Relaxed structures from a DFT study of an As dangling bond (backed by one As, one Ga and one In) near the interface of Al2O3 on As-terminated In0.5Ga0.5As(001)

They can include metastable forms and reference structures, such as a clean host or a free molecule. Learned potentials proposed many of the starting structures, and made any amorphous part.

A reaction's end (Al58As56ClGa24H5In24O81), relaxed in r2SCAN:
249
Lattice="11.849 0 0 0 11.7451 0 -0.5169 -0.4714 31.2563" pbc="T T T"
As 0.91 0.729 0.222
As 7.943 2.073 0.245
As 4.129 4.702 0.213
As 8.104 7.728 0.261
As 10.635 4.829 0.4
H 5.235 5.727 0.412
As 0.656 6.495 0.49
As 9.586 9.69 0.639
As 3.459 9.353 0.65
In 11.793 2.752 1.556
In 5.786 8.714 1.552
Ga 2.636 11.471 1.599
Ga 8.514 0.002 1.735
In 5.71 2.938 1.676
Ga 2.608 5.712 1.896
Ga 8.993 5.932 1.859
In 11.68 8.604 1.876
As 4.094 1.304 3.004
As 10.072 1.383 3.101
As 7.374 4.411 3.106
As 4.171 7.186 3.174
As 7.242 10.174 3.201
As 1.405 4.111 3.291
As 1.379 10.13 3.293
As 10.124 7.283 3.509
Ga 8.676 2.827 4.562
In 5.642 11.663 4.627
Ga 2.836 2.72 4.663
In 5.7 5.713 4.678
Ga 2.791 8.636 4.657
In 11.572 11.617 4.654
In 11.706 5.64 4.764
Ga 8.637 8.751 4.752
As 1.407 1.291 6.11
As 7.308 1.361 6.064
As 4.155 4.2 6.15
As 10.005 4.226 6.142
As 7.268 7.228 6.144
As 4.107 10.15 6.122
As 1.438 7.185 6.151
As 10.021 10.181 6.187
Ga 8.654 -0.087 7.579
In 5.75 2.77 7.628
In 11.658 2.774 7.573
Ga 2.777 5.698 7.575
Ga 8.653 5.751 7.576
In 5.693 8.7 7.619
In 11.646 8.657 7.593
Ga 2.743 11.581 7.6
As 10.043 1.332 9.044
As 1.391 4.268 9.037
As 4.106 7.177 9.041
As 4.123 1.298 9.071
As 7.311 4.295 9.074
As 10.019 7.203 9.056
As 1.383 10.128 9.076
As 7.308 10.183 9.053
In 11.64 -0.124 10.526
Ga 2.757 2.8 10.487
Ga 8.707 2.823 10.487
In 5.678 5.74 10.543
In 11.604 5.703 10.505
Ga 2.732 8.61 10.505
Ga 8.659 8.707 10.512
In 5.739 -0.129 10.57
As 4.146 10.052 11.935
As 1.366 1.403 11.967
As 7.346 1.415 11.983
As 4.1 4.233 12.01
As 10.067 4.204 12.011
As 1.334 7.161 11.977
As 7.282 7.223 11.975
As 10.038 10.169 11.987
Ga 2.781 -0.15 13.248
Ga 8.749 -0.007 13.429
Ga 2.639 5.639 13.433
Ga 8.641 5.697 13.354
In 11.596 8.648 13.444
In 5.772 2.852 13.515
In 5.697 8.638 13.528
In -0.178 2.813 13.594
As 1.337 10.299 14.712
As 4.095 1.276 14.754
As 9.922 7.135 14.825
As 7.357 10.293 14.803
As 3.985 7.068 14.866
As 7.336 4.391 15.019
As 10.105 1.355 15.113
As 1.373 4.262 15.16
Ga 2.627 8.761 16.078
Ga 8.705 8.796 16.211
In 5.768 0.029 16.299
Ga 2.746 2.48 16.446
Ga 8.725 2.946 16.486
In 5.503 5.629 16.526
In 11.468 5.801 16.473
In -0.113 -0.195 16.594
As 4.701 9.588 17.346
As 0.551 8.076 17.443
As 6.586 7.922 17.466
H 8.501 0.339 17.767
As 2.108 0.525 17.804
As 4.608 3.362 17.769
As 10.471 9.543 17.808
As 7.403 1.379 17.86
As 10.026 4.505 18.276
Cl 3.223 6.765 18.409
H 4.345 9.711 18.815
H 0.875 7.917 18.903
Al 3.161 4.667 19.027
O 9.638 -0.238 19.753
O 1.514 4.635 19.76
O 6.888 5.949 19.822
O 0.004 1.943 19.95
Al -0.056 3.73 19.875
Al 6.915 7.894 19.911
Al 8.644 5.739 19.981
Al 1.551 1.011 20.137
O 6.91 9.69 20.15
O 4.675 0.415 20.247
Al 7.47 1.788 20.35
O 8.771 7.526 20.399
Al 10.425 1.054 20.521
O 9.164 2.352 20.515
Al 8.368 10.676 20.514
Al 4.427 2.045 20.676
O 6.075 2.854 20.69
O 3.907 5.109 20.654
Al 5.719 10.931 20.792
O 2.644 2.23 20.921
Al 5.516 5.785 20.919
O 7.225 0.184 21.089
Al 2.198 5.773 21.136
O 5.486 7.564 21.115
O 1.025 -0.231 21.231
O 2.678 7.47 21.512
O 11.173 3.852 21.583
O 8.761 4.984 21.606
O 0.441 6.341 21.632
Al 9.843 8.242 21.688
O -0.307 8.831 21.897
O 9.137 9.869 21.886
Al 9.36 3.344 22.001
Al 4.164 8.326 22.066
O 4.737 10.072 22.052
O 10.466 0.753 22.308
O 6.274 5.158 22.433
Al 1.1 7.801 22.441
Al 0.628 10.348 22.401
O 4.437 2.671 22.514
Al 6.144 3.353 22.454
O 1.991 4.652 22.534
O 7.773 2.546 22.577
Al 2.654 3.021 22.615
Al 0.211 4.943 22.654
Al 7.937 5.906 22.945
O 9.283 7.169 23.007
O 1.924 9.372 23.077
Al 9.721 10.872 23.226
Al 11.361 1.824 23.409
O 1.195 2.35 23.38
Al 4.782 10.985 23.635
O 10.069 3.014 23.675
O 5.881 0.742 23.761
O 4.134 7.729 23.764
O 11.401 10.754 23.837
O 8.455 0.036 24.016
Al 7.458 1.505 24.002
O 3.519 0.513 24.134
O 1.261 7.245 24.14
O 6.155 3.135 24.313
O -0.398 5.147 24.329
O 7.104 7.072 24.259
Al 4.62 1.957 24.421
O 8.317 4.858 24.396
O 6.131 10.01 24.401
O 9.05 9.453 24.541
O 3.215 3.258 24.647
Al 8.811 7.731 24.645
Al 2.588 8.542 24.6
Al 5.414 7.175 24.826
Al 9.955 4.303 24.912
O 3.76 9.965 24.881
Al 7.713 10.468 24.986
O -0.128 1.433 25.124
Al 6.693 4.612 25.119
Al 1.525 2.405 25.23
O 5.133 5.461 25.274
Al -0.152 -0.291 25.434
Al 0.856 5.989 25.364
Al 3.006 -0.299 25.691
O 7.92 1.669 25.801
Al 3.617 4.584 25.805
O 1.342 10.732 25.949
O 2.529 5.9 25.976
O 9.586 6.958 25.962
Al 5.319 9.844 26.022
O 0.994 3.74 26.237
O 2.434 1.295 26.307
O 4.948 1.959 26.262
O 5.339 8.086 26.352
O 2.244 8.434 26.356
O 10.275 -0.03 26.499
O 9.869 3.458 26.453
Al 9.567 1.651 26.579
O 7.108 10.267 26.623
Al 6.57 2.308 26.76
O 6.829 4.074 26.764
O 0.322 6.661 26.933
O 4.407 11.111 26.9
Al 10.619 7.514 27.24
O 11.155 9.214 27.288
Al 1.14 9.545 27.365
Al 3.512 2.024 27.537
O 3.521 3.841 27.465
Al 2.171 6.973 27.499
Al 1.118 3.658 27.987
Al 10.612 10.783 28.012
Al 5.223 7.61 28.083
Al 9.703 3.692 28.298
O 3.85 6.522 28.291
Al 7.679 10.015 28.289
O 9.399 1.912 28.359
O 6.909 2.006 28.429
Al 6.767 4.823 28.358
O 6.6 6.557 28.437
O 8.377 8.458 28.397
O 0.454 11.115 28.384
O 1.846 2.127 28.624
O 11.362 4.098 28.684
O 1.702 5.279 28.722
O 1.771 8.43 28.688
Al 4.747 11.213 28.665
O 8.475 4.893 28.768
O 10.34 6.748 28.836
O 4.706 9.153 28.806
O 9.048 11.095 28.761
O 4.453 1.33 28.912
Al 3.631 4.876 28.987
O 6.539 11.17 29.04
Al 8.441 6.845 29.096
Al 8.02 0.804 29.211
O 5.434 4.081 29.232
O 2.966 11.03 29.194
Al 1.542 0.454 29.349
Al -0.075 5.73 29.337
Al 3.057 9.268 29.601
Al 5.68 2.337 29.701
H 9.497 9.411 30.467

A reaction's end (Al58As56ClGa24H5In24O81), relaxed in r2SCAN:
249
Lattice="11.849 0 0 0 11.7451 0 -0.5169 -0.4714 31.2563" pbc="T T T"
As 0.899 0.726 0.226
As 7.924 2.057 0.233
As 4.122 4.704 0.217
As 8.096 7.726 0.262
As 10.642 4.851 0.408
H 5.227 5.734 0.392
As 0.665 6.512 0.493
As 9.58 9.689 0.634
As 3.452 9.358 0.653
In 11.791 2.761 1.55
In 5.782 8.718 1.546
Ga 2.635 11.481 1.598
Ga 8.506 0.004 1.729
In 5.71 2.948 1.672
Ga 2.61 5.721 1.901
Ga 8.992 5.945 1.864
In 11.68 8.62 1.875
As 4.094 1.316 3.003
As 10.068 1.394 3.092
As 7.375 4.42 3.104
As 4.171 7.199 3.176
As 7.237 10.18 3.199
As 1.402 4.12 3.29
As 1.381 10.145 3.295
As 10.125 7.298 3.509
In 5.643 -0.069 4.623
Ga 8.679 2.839 4.558
In 11.576 11.638 4.648
Ga 2.838 2.735 4.66
In 5.706 5.729 4.676
Ga 2.795 8.653 4.658
In 11.707 5.654 4.761
Ga 8.638 8.766 4.751
As 1.409 1.311 6.112
As 7.309 1.377 6.059
As 4.156 4.219 6.145
As 10.006 4.242 6.142
As 1.439 7.202 6.146
As 7.271 7.243 6.146
As 4.111 10.17 6.126
As 10.027 10.2 6.178
Ga 8.661 -0.068 7.569
In 5.755 2.791 7.621
In 11.664 2.798 7.575
Ga 2.781 5.721 7.568
Ga 8.657 5.768 7.576
In 5.699 8.72 7.621
In 11.652 8.681 7.586
Ga 2.75 11.607 7.602
As 10.046 1.352 9.038
As 1.397 4.298 9.037
As 4.104 7.197 9.039
As 10.026 7.227 9.05
As 7.323 10.205 9.047
As 4.128 1.332 9.074
As 7.312 4.312 9.075
As 1.388 10.153 9.073
In 11.647 -0.094 10.52
Ga 2.768 2.843 10.493
Ga 8.711 2.84 10.483
In 11.613 5.738 10.503
In 5.673 5.757 10.54
Ga 2.739 8.641 10.503
Ga 8.669 8.728 10.509
In 5.759 -0.097 10.555
As 4.172 10.083 11.912
As 1.369 1.44 11.957
As 7.357 1.436 11.991
As 10.068 4.234 11.995
As 4.103 4.271 12.035
As 1.335 7.202 11.983
As 7.281 7.246 11.957
As 10.058 10.19 11.989
Ga 2.811 -0.107 13.208
Ga 8.625 5.71 13.333
Ga 8.765 0.001 13.428
In 5.778 2.869 13.527
Ga 2.646 5.705 13.455
In 5.709 8.667 13.52
In 11.61 8.686 13.472
In -0.169 2.866 13.584
As 4.116 1.277 14.747
As 1.402 10.344 14.702
As 9.909 7.131 14.806
As 7.357 10.326 14.81
As 3.979 7.162 14.883
As 7.329 4.428 15.013
As 10.095 1.411 15.099
As 1.368 4.317 15.162
Ga 8.511 8.67 16.187
Ga 2.886 9.012 16.161
In 5.647 -0.118 16.338
Ga 2.794 2.553 16.401
In 0.041 0.03 16.521
Ga 8.692 2.969 16.491
In 5.483 5.692 16.486
In 11.459 5.845 16.511
As 0.519 8.247 17.193
As 6.493 7.954 17.509
As 10.571 9.622 17.452
As 4.638 3.453 17.712
H 8.462 0.346 17.756
As 2.19 0.612 17.839
As 7.343 1.372 17.792
As 4.654 9.685 17.785
As 10.023 4.485 18.272
Cl 2.909 6.745 18.411
Al 3.113 4.648 18.996
H 2.164 9.104 19.715
O 9.653 11.365 19.749
O 1.486 4.537 19.772
O 6.887 5.898 19.83
O -0.043 1.874 19.932
Al -0.086 3.662 19.871
Al 6.904 7.829 19.92
H 1.952 9.795 19.892
Al 8.643 5.695 19.985
Al 1.529 0.999 20.174
O 6.911 9.606 20.175
O 4.588 0.385 20.271
Al 7.406 1.742 20.258
O 8.786 7.482 20.385
Al 10.384 0.965 20.504
O 9.115 2.265 20.495
Al 8.326 10.627 20.531
O 3.881 5.079 20.614
O 6.029 2.805 20.695
Al 5.633 10.838 20.674
Al 4.387 1.992 20.762
Al 5.497 5.723 20.91
O 7.152 0.139 20.988
O 2.61 2.206 20.972
Al 2.169 5.717 21.122
O 5.469 7.497 21.115
O 0.985 -0.244 21.256
O 2.659 7.395 21.537
O 11.144 3.784 21.575
O 8.746 4.923 21.603
O 0.406 6.292 21.618
Al 9.816 8.197 21.703
O -0.336 8.789 21.896
O 9.099 9.82 21.905
Al 9.327 3.267 21.986
O 4.709 10.017 22.022
Al 4.144 8.272 22.053
O 10.423 0.702 22.301
O 6.253 5.102 22.429
Al 1.076 7.751 22.429
Al 0.6 10.304 22.403
O 4.416 2.641 22.543
Al 6.135 3.301 22.462
O 1.96 4.617 22.539
O 7.752 2.499 22.591
Al 0.176 4.892 22.64
Al 2.625 2.993 22.666
Al 7.915 5.844 22.941
O 9.245 7.118 23.009
O 1.897 9.328 23.065
Al 9.693 10.821 23.234
Al 11.326 1.768 23.406
O 1.155 2.309 23.397
Al 4.765 10.941 23.602
O 10.043 2.963 23.668
O 5.861 0.7 23.762
O 4.108 7.689 23.761
O 11.374 10.711 23.838
O 8.428 -0.014 24.019
Al 7.439 1.459 24.009
O 3.498 0.472 24.12
O 1.225 7.211 24.133
O 6.134 3.095 24.326
O 11.422 5.102 24.32
O 7.072 7.008 24.269
Al 4.599 1.911 24.426
O 8.295 4.809 24.395
O 6.104 9.961 24.387
O 9.021 9.399 24.549
O 3.177 3.215 24.646
Al 2.562 8.502 24.588
Al 8.776 7.677 24.65
Al 5.381 7.13 24.824
Al 9.931 4.253 24.902
O 3.734 9.926 24.865
Al 7.682 10.417 24.982
O -0.177 1.387 25.131
Al 6.666 4.582 25.118
Al 1.478 2.358 25.241
O 5.097 5.417 25.274
Al -0.184 -0.339 25.438
Al 0.821 5.958 25.351
Al 2.982 -0.341 25.676
O 7.901 1.628 25.802
Al 3.583 4.543 25.802
O 1.316 10.693 25.947
O 2.491 5.855 25.968
O 9.556 6.91 25.967
Al 5.285 9.803 26.006
O 0.955 3.691 26.246
O 2.406 1.251 26.301
O 4.92 1.921 26.263
O 5.309 8.045 26.347
O 2.219 8.394 26.348
O 9.846 3.418 26.448
O 10.242 -0.082 26.501
Al 9.552 1.607 26.572
O 7.073 10.225 26.617
Al 6.547 2.277 26.749
O 6.806 4.043 26.763
O 0.294 6.624 26.925
O 4.378 11.069 26.89
Al 10.592 7.472 27.239
O 11.131 9.172 27.285
Al 1.117 9.504 27.359
Al 3.481 1.983 27.532
O 3.489 3.801 27.462
Al 2.14 6.932 27.49
Al 1.085 3.619 27.992
Al 10.582 10.736 28.013
Al 5.193 7.572 28.078
Al 9.674 3.655 28.286
O 3.821 6.482 28.281
Al 7.648 9.978 28.282
O 9.376 1.873 28.353
O 6.884 1.969 28.419
Al 6.741 4.787 28.359
O 6.572 6.522 28.445
O 8.352 8.422 28.391
O 0.423 11.073 28.386
O 1.819 2.086 28.62
O 11.329 4.058 28.692
O 1.67 5.237 28.725
O 1.748 8.39 28.683
Al 4.72 11.174 28.654
O 8.449 4.854 28.771
O 10.315 6.711 28.838
O 4.679 9.114 28.803
O 9.019 11.055 28.76
O 4.425 1.29 28.907
Al 3.601 4.839 28.982
O 6.511 11.135 29.034
Al 8.417 6.811 29.095
Al 7.995 0.77 29.2
O 5.405 4.04 29.225
O 2.936 10.992 29.181
Al 1.514 0.415 29.342
Al -0.108 5.688 29.35
Al 3.031 9.232 29.594
Al 5.656 2.297 29.689
H 9.49 9.404 30.461

A reaction's end (Al58As56ClGa24H5In24O81), relaxed in HSE06:
249
Lattice="11.849 0 0 0 11.7451 0 -0.5169 -0.4714 31.2563" pbc="T T T"
As 0.912 0.734 0.224
As 7.949 2.082 0.246
As 4.145 4.71 0.209
As 8.106 7.737 0.272
As 10.642 4.829 0.391
H 5.246 5.74 0.411
As 0.65 6.494 0.482
As 9.582 9.686 0.648
As 3.449 9.342 0.653
In 5.782 8.72 1.548
In 11.793 2.756 1.554
Ga 2.642 11.475 1.597
Ga 8.51 0.004 1.735
In 5.705 2.938 1.669
Ga 2.609 5.717 1.883
Ga 8.995 5.927 1.853
In 11.682 8.603 1.866
As 4.1 1.306 3.002
As 10.075 1.386 3.095
As 7.369 4.407 3.097
As 4.175 7.189 3.164
As 7.235 10.176 3.195
As 1.4 4.119 3.282
As 1.375 10.131 3.283
As 10.13 7.282 3.499
Ga 8.675 2.828 4.558
Ga 2.79 8.637 4.649
In 11.572 11.616 4.646
In 5.642 11.663 4.625
Ga 2.832 2.724 4.657
In 5.7 5.714 4.668
Ga 8.635 8.75 4.744
In 11.705 5.643 4.759
As 1.399 1.292 6.104
As 7.303 1.363 6.061
As 4.157 4.204 6.141
As 10.009 4.23 6.137
As 1.432 7.188 6.146
As 7.263 7.227 6.137
As 4.108 10.152 6.117
As 10.024 10.182 6.178
Ga 8.652 -0.087 7.575
In 5.747 2.773 7.621
In 11.656 2.776 7.568
Ga 2.776 5.701 7.571
Ga 8.653 5.753 7.572
In 5.692 8.7 7.611
In 11.644 8.66 7.587
Ga 2.74 11.584 7.596
As 10.046 1.333 9.041
As 1.385 4.269 9.033
As 4.109 7.18 9.038
As 7.302 10.182 9.048
As 4.126 1.302 9.066
As 7.305 4.296 9.07
As 10.023 7.206 9.053
As 1.376 10.13 9.072
In 11.637 -0.122 10.524
Ga 2.756 2.803 10.486
Ga 8.704 2.823 10.485
In 5.676 5.741 10.539
In 11.605 5.707 10.502
Ga 2.73 8.614 10.503
Ga 8.658 8.709 10.51
In 5.738 -0.127 10.563
As 4.15 10.057 11.931
As 1.36 1.405 11.965
As 7.339 1.414 11.982
As 4.104 4.236 12.009
As 10.069 4.208 12.006
As 1.33 7.164 11.977
As 7.275 7.225 11.973
As 10.04 10.171 11.988
Ga 2.783 -0.145 13.246
Ga 8.745 -0.007 13.433
Ga 2.64 5.642 13.434
Ga 8.639 5.698 13.351
In 11.596 8.651 13.444
In 5.77 2.852 13.514
In 5.694 8.641 13.523
In -0.183 2.815 13.588
As 1.337 10.299 14.709
As 4.096 1.282 14.758
As 9.924 7.136 14.823
As 7.343 10.293 14.806
As 3.989 7.077 14.867
As 7.33 4.394 15.017
As 10.106 1.36 15.112
As 1.362 4.266 15.154
Ga 2.624 8.762 16.082
Ga 8.706 8.8 16.204
In 5.753 0.024 16.305
Ga 2.74 2.494 16.443
Ga 8.724 2.951 16.487
In 5.497 5.633 16.517
In 11.462 5.803 16.471
In -0.105 -0.188 16.58
As 4.707 9.573 17.347
As 0.54 8.081 17.426
As 6.577 7.921 17.469
H 8.499 0.338 17.759
As 2.112 0.525 17.798
As 4.62 3.374 17.752
As 10.477 9.557 17.788
As 7.398 1.376 17.853
As 10.033 4.502 18.279
Cl 3.187 6.757 18.403
H 4.35 9.707 18.812
H 0.863 7.923 18.885
Al 3.167 4.662 19.03
O 9.633 -0.23 19.753
O 1.523 4.623 19.769
O 6.897 5.954 19.831
Al -0.048 3.725 19.884
Al 6.919 7.891 19.918
O 0.006 1.938 19.958
Al 8.652 5.742 19.99
Al 1.55 0.999 20.141
O 6.918 9.686 20.16
O 4.682 0.398 20.253
Al 7.472 1.776 20.34
O 8.779 7.527 20.402
Al 10.423 1.053 20.528
O 9.161 2.35 20.522
Al 8.373 10.676 20.516
O 3.917 5.117 20.648
Al 4.435 2.02 20.699
O 6.076 2.833 20.699
Al 5.728 10.921 20.803
O 2.655 2.212 20.925
Al 5.524 5.785 20.924
O 7.228 0.178 21.089
Al 2.208 5.771 21.134
O 5.493 7.561 21.125
O 1.015 -0.241 21.234
O 2.685 7.469 21.517
O 11.18 3.848 21.589
O 8.769 4.981 21.611
O 0.456 6.329 21.64
Al 9.836 8.243 21.699
O -0.31 8.814 21.902
O 9.147 9.875 21.887
Al 9.362 3.339 22.007
Al 4.169 8.322 22.074
O 4.743 10.068 22.063
O 10.469 0.752 22.313
O 6.282 5.146 22.433
Al 1.106 7.793 22.442
Al 0.615 10.337 22.4
O 4.442 2.663 22.519
Al 6.151 3.342 22.458
O 2.011 4.651 22.531
O 7.779 2.545 22.592
Al 2.664 3.02 22.61
Al 0.232 4.928 22.661
Al 7.941 5.891 22.951
O 9.258 7.173 23.01
O 1.916 9.367 23.076
Al 9.715 10.873 23.235
Al 11.375 1.824 23.399
O 1.201 2.369 23.37
Al 4.781 10.984 23.645
O 10.081 3.008 23.675
O 5.882 0.741 23.772
O 4.133 7.732 23.772
O 11.392 10.742 23.841
O 8.451 0.035 24.028
Al 7.457 1.505 24.012
O 3.525 0.51 24.142
O 1.264 7.243 24.14
O 6.157 3.136 24.319
O -0.389 5.141 24.335
O 7.094 7.04 24.283
Al 4.621 1.955 24.431
O 8.328 4.85 24.401
O 6.122 10.009 24.411
O 9.027 9.448 24.536
O 3.219 3.253 24.648
Al 8.796 7.727 24.65
Al 2.582 8.544 24.599
Al 5.402 7.166 24.837
Al 9.966 4.288 24.911
O 3.755 9.964 24.886
Al 7.701 10.467 24.988
O -0.092 1.419 25.097
Al 6.69 4.624 25.113
Al 1.536 2.399 25.223
O 5.119 5.454 25.275
Al -0.144 -0.289 25.431
Al 0.852 6.003 25.367
Al 3.008 -0.3 25.697
O 7.914 1.669 25.809
Al 3.603 4.577 25.808
O 2.521 5.897 25.982
O 9.588 6.98 25.966
Al 5.313 9.838 26.029
O 1.343 10.732 25.954
O 1.006 3.725 26.238
O 2.44 1.292 26.309
O 4.946 1.967 26.267
O 5.332 8.081 26.358
O 2.231 8.432 26.351
O 10.295 -0.002 26.506
O 9.872 3.449 26.456
Al 9.547 1.655 26.598
O 7.103 10.258 26.624
Al 6.564 2.325 26.756
O 6.827 4.088 26.759
O 0.318 6.666 26.94
O 4.407 11.107 26.902
Al 10.615 7.525 27.245
O 11.152 9.224 27.292
Al 1.137 9.544 27.365
Al 3.509 2.024 27.54
O 3.514 3.841 27.469
Al 2.169 6.976 27.499
Al 1.128 3.657 27.984
Al 10.62 10.796 28.012
Al 5.218 7.61 28.09
Al 9.703 3.697 28.305
O 3.845 6.524 28.294
Al 7.68 10.019 28.288
O 9.389 1.922 28.37
O 6.907 2.012 28.423
Al 6.767 4.829 28.357
O 6.596 6.562 28.447
O 8.373 8.464 28.412
O 0.461 11.11 28.39
O 1.851 2.124 28.626
O 11.366 4.099 28.674
O 1.701 5.277 28.724
O 1.78 8.437 28.682
O 9.048 11.104 28.748
Al 4.75 11.216 28.663
O 8.473 4.899 28.764
O 10.337 6.751 28.834
O 4.71 9.154 28.81
O 4.455 1.331 28.911
Al 3.627 4.877 28.986
O 6.542 11.175 29.037
Al 8.439 6.851 29.102
Al 8.01 0.807 29.208
O 5.436 4.083 29.227
O 2.976 11.033 29.204
Al -0.076 5.731 29.324
Al 1.549 0.453 29.352
Al 3.062 9.271 29.602
Al 5.681 2.341 29.693
H 9.473 9.421 30.473

A reaction's end (Al58As56ClGa24H5In24O81), relaxed in HSE06:
249
Lattice="11.849 0 0 0 11.7451 0 -0.5169 -0.4714 31.2563" pbc="T T T"
As 0.897 0.725 0.227
As 7.928 2.064 0.235
As 4.137 4.71 0.213
As 8.096 7.731 0.274
As 10.643 4.843 0.399
H 5.237 5.745 0.392
As 0.652 6.504 0.485
As 9.573 9.682 0.644
As 3.441 9.342 0.656
In 11.792 2.761 1.547
In 5.778 8.723 1.542
Ga 2.639 11.48 1.593
Ga 8.504 0.004 1.731
In 5.704 2.946 1.666
Ga 2.609 5.725 1.887
Ga 8.991 5.935 1.859
In 11.68 8.614 1.864
As 4.098 1.315 3
As 10.071 1.393 3.088
As 7.369 4.413 3.097
As 4.175 7.199 3.166
As 7.23 10.18 3.194
As 1.397 4.125 3.28
As 1.376 10.141 3.283
As 10.129 7.294 3.499
In 5.642 -0.071 4.622
Ga 8.678 2.837 4.556
In 11.576 11.634 4.64
Ga 2.834 2.736 4.654
In 5.705 5.728 4.667
Ga 2.793 8.652 4.65
Ga 8.637 8.763 4.744
In 11.706 5.655 4.756
As 1.401 1.31 6.106
As 7.304 1.376 6.057
As 4.159 4.22 6.138
As 10.01 4.243 6.137
As 1.433 7.203 6.142
As 7.265 7.241 6.14
As 4.111 10.168 6.121
As 10.029 10.198 6.171
Ga 8.66 -0.07 7.566
In 5.752 2.793 7.615
In 11.662 2.797 7.571
Ga 2.78 5.721 7.565
Ga 8.657 5.768 7.574
In 5.698 8.718 7.615
In 11.651 8.681 7.581
Ga 2.748 11.608 7.599
As 10.049 1.351 9.037
As 1.391 4.297 9.034
As 4.108 7.198 9.037
As 10.03 7.228 9.047
As 7.318 10.202 9.044
As 4.132 1.333 9.071
As 7.306 4.312 9.072
As 1.381 10.153 9.07
In 11.646 -0.096 10.519
Ga 2.767 2.844 10.492
Ga 8.708 2.837 10.482
In 11.613 5.738 10.5
In 5.672 5.757 10.537
Ga 2.738 8.643 10.501
Ga 8.669 8.727 10.509
In 5.76 -0.096 10.55
As 4.176 10.086 11.91
As 1.364 1.44 11.956
As 7.351 1.433 11.994
As 10.071 4.234 11.992
As 4.107 4.271 12.035
As 1.33 7.203 11.983
As 7.275 7.247 11.956
As 10.06 10.191 11.993
Ga 2.812 -0.104 13.207
Ga 8.622 5.708 13.33
Ga 8.764 0.001 13.435
In 5.776 2.867 13.529
Ga 2.647 5.707 13.455
In 5.71 8.671 13.516
In 11.61 8.685 13.472
In -0.174 2.863 13.578
As 1.404 10.34 14.702
As 4.117 1.28 14.756
As 9.908 7.133 14.806
As 7.346 10.326 14.817
As 3.989 7.166 14.882
As 7.323 4.427 15.015
As 10.101 1.411 15.105
As 1.358 4.315 15.156
Ga 8.505 8.667 16.187
Ga 2.901 9.017 16.157
In 5.641 -0.116 16.347
Ga 2.786 2.559 16.404
In 0.052 0.031 16.515
Ga 8.692 2.971 16.497
In 5.481 5.696 16.483
In 11.445 5.829 16.5
As 0.508 8.242 17.137
As 10.583 9.618 17.433
As 6.481 7.956 17.515
As 4.643 3.462 17.705
H 8.462 0.345 17.757
As 2.2 0.602 17.838
As 7.342 1.371 17.796
As 4.66 9.68 17.791
As 10.03 4.481 18.279
Cl 2.855 6.741 18.405
Al 3.115 4.651 18.997
H 2.122 9.086 19.674
O 1.495 4.529 19.782
O 6.895 5.906 19.84
H 1.856 9.767 19.824
O 9.653 11.369 19.751
O -0.037 1.869 19.941
Al -0.076 3.656 19.883
Al 6.91 7.831 19.927
Al 8.65 5.7 19.995
Al 1.532 0.987 20.18
O 6.919 9.607 20.183
O 4.599 0.373 20.275
Al 7.412 1.736 20.265
O 8.793 7.484 20.39
Al 10.388 0.962 20.512
O 9.12 2.262 20.504
Al 8.332 10.63 20.534
O 3.89 5.097 20.604
O 6.032 2.793 20.702
Al 5.643 10.834 20.687
Al 4.397 1.975 20.773
Al 5.505 5.729 20.915
O 7.157 0.135 20.994
O 2.623 2.189 20.976
Al 2.177 5.725 21.12
O 5.477 7.499 21.128
O 0.978 -0.256 21.259
O 2.665 7.404 21.539
O 11.153 3.782 21.583
O 8.755 4.921 21.607
O 0.422 6.283 21.627
Al 9.809 8.2 21.715
O -0.341 8.774 21.905
O 9.107 9.827 21.907
Al 9.333 3.264 21.992
O 4.714 10.017 22.033
Al 4.149 8.273 22.062
O 10.43 0.699 22.307
O 6.261 5.096 22.429
Al 1.081 7.747 22.433
Al 0.586 10.295 22.405
O 4.423 2.636 22.546
Al 6.141 3.295 22.466
O 1.986 4.623 22.535
O 7.757 2.496 22.597
Al 0.202 4.879 22.648
Al 2.638 2.998 22.658
Al 7.921 5.83 22.947
O 9.219 7.125 23.012
O 1.886 9.326 23.07
Al 9.687 10.822 23.246
Al 11.343 1.771 23.394
O 1.161 2.34 23.383
Al 4.763 10.942 23.613
O 10.053 2.954 23.668
O 5.862 0.702 23.774
O 4.108 7.694 23.768
O 11.364 10.699 23.846
O 8.424 -0.013 24.032
Al 7.437 1.463 24.018
O 3.504 0.472 24.128
O 1.229 7.208 24.136
O 6.14 3.098 24.33
O 11.433 5.096 24.325
O 7.063 6.973 24.299
Al 4.602 1.913 24.433
O 8.309 4.801 24.398
O 6.094 9.962 24.397
O 8.997 9.396 24.544
O 3.183 3.214 24.644
Al 2.556 8.505 24.589
Al 8.76 7.674 24.657
Al 5.367 7.123 24.836
Al 9.943 4.236 24.901
O 3.728 9.928 24.871
Al 7.669 10.419 24.983
O -0.13 1.374 25.099
Al 6.666 4.6 25.11
Al 1.493 2.356 25.231
O 5.083 5.411 25.274
Al -0.173 -0.334 25.436
Al 0.819 5.969 25.358
Al 2.985 -0.338 25.682
O 7.892 1.63 25.811
Al 3.571 4.538 25.806
O 2.486 5.856 25.977
O 9.559 6.935 25.972
Al 5.279 9.8 26.013
O 1.319 10.696 25.954
O 0.97 3.682 26.244
O 2.415 1.252 26.301
O 4.918 1.934 26.266
O 2.207 8.394 26.344
O 5.302 8.043 26.354
O 10.266 -0.047 26.508
O 9.849 3.408 26.451
Al 9.526 1.613 26.596
O 7.067 10.218 26.618
Al 6.54 2.298 26.745
O 6.805 4.061 26.757
O 0.291 6.63 26.934
O 4.379 11.069 26.892
Al 10.591 7.486 27.244
O 11.129 9.186 27.289
Al 1.114 9.507 27.361
Al 3.479 1.986 27.535
O 3.482 3.803 27.467
Al 2.14 6.939 27.49
Al 1.097 3.62 27.988
Al 10.591 10.754 28.013
Al 5.19 7.575 28.085
Al 9.675 3.663 28.295
O 3.817 6.488 28.286
Al 7.649 9.984 28.28
O 9.364 1.887 28.368
O 6.88 1.979 28.413
Al 6.741 4.796 28.357
O 8.348 8.431 28.408
O 0.43 11.073 28.393
O 6.569 6.529 28.453
O 1.823 2.086 28.621
O 11.335 4.062 28.68
O 1.672 5.237 28.727
O 1.757 8.4 28.678
O 9.018 11.068 28.745
Al 4.723 11.18 28.653
O 8.448 4.864 28.767
O 10.312 6.717 28.836
O 4.684 9.119 28.807
O 4.427 1.295 28.906
Al 3.598 4.843 28.981
O 6.514 11.143 29.031
Al 8.415 6.82 29.101
Al 7.983 0.774 29.198
O 5.407 4.047 29.22
O 2.947 10.998 29.192
Al 1.521 0.417 29.347
Al -0.107 5.693 29.334
Al 3.036 9.238 29.596
Al 5.655 2.305 29.682
H 9.46 9.415 30.469
